Nb₂CN [P3m1] by PBE → DOS near EF (about ±0.4 eV) 0.643 states/eV per atom
Hf₂Nb₄B₅ [C2] by PBE → DOS near EF (about ±0.4 eV) 0.370 states/eV per atom
Ta [Im3̄m], neutral Taᵢ, 32-atom cell by r2SCAN → DOS near EF (about ±0.4 eV) 1.002 states/eV per atom
TiMoN [P31m], neutral V_N (site 2 of 2), 27-atom cell by PBE → DOS near EF (about ±0.4 eV) 0.582 states/eV per atom
ordered W₀.₅Mo₀.₅Ge₀.₅Si₁.₅ [P4mm] by PBE → DOS near EF (about ±0.4 eV) 0.146 states/eV per atom
TiNbGe₄ [F222], Ta_Ti, 25% Ta by MS2 → DOS near EF (about ±0.4 eV) 0.364 states/eV per atom
half-Heusler MgCuSn by LAK (remark: doubtful) → DOS near EF (about ±0.4 eV) 0.339 states/eV per atom
Pt2HgSe3 [P-3m1], Au substituting for Pt (6-fold site), 8.33% Au by LDA → DOS near EF (about ±0.4 eV) 0.191 states/eV per atom